Computed values

Experiment gives SiO2 (phase not stated) a formation enthalpy of -910.7 kJ/mol (298 K).
Task: estimate the DFT (PBE) result for β-quartz silicon dioxide (remark: doubtful: it includes the strain energy of another functional's geometry).
Answer: ΔHf -2.76 eV atom⁻¹